## Au5Ta (P4/mmm)
DFT (r2SCAN) results
spectral width of the hyperbolic regime: 0.00 eV
avg. Im ε_inter for λ from 800 to 2500 nm: 46

## Zr6InBi (Amm2)
DFT (r2SCAN) results
average Zr Bader charge: 0.49 e
average In Bader charge: -1.40 e
average Bi Bader charge: -1.52 e

## Li2LaNpTe4 (P2/m)
r2SCAN+rVV10 results
electron effective mass along a direction 8° from [001]: 0.40 mₑ
me*[010]: 0.49 mₑ
electron effective mass at 8° from the normal to the bc plane: 0.50 mₑ

## Co2Ta2Mg (P4/mbm)
DFT (r2SCAN) results
reflectivity for light of wavelength 450 nm: 53 %
reflectivity for light of wavelength 550 nm: 52 %
reflectivity for light of wavelength 633 nm: 54 %
reflectivity for light of wavelength 650 nm: 54 %

## Sn2Ga2Sc5 (Cmce)
DFT (r2SCAN) results
main component Vzz of the EFG tensor at Ga: 3.94 ×10²¹ V/m²
asymmetry parameter of the electric field gradient at Ga: 0.25
unsigned quadrupole coupling constant (QCC) of Ga: 16.3 MHz
highest NQR transition frequency for Ga: 8.23 MHz
main component Vzz of the EFG tensor at Sn: 14.8 ×10²¹ V/m²
asymmetry parameter of the electric field gradient at Sn: 0.07

## Zn2CuSc (Cmcm)
DFT (r2SCAN) results
worst-axis ρ0λ: 16.5 ×10⁻¹⁶ Ω m²

## LaSe2I2 (P-1)
hybrid DFT (HSE06) results
calculated min. direct gap: 2.06 eV
calculated fundamental gap including spin–orbit effects: 1.98 eV
calculated smallest direct gap including spin–orbit coupling (SOC): 2.03 eV

## SnPd5Hf (P4/mmm)
DFT (r2SCAN) results
DOS at EF with SOC: 0.20 per eV per atom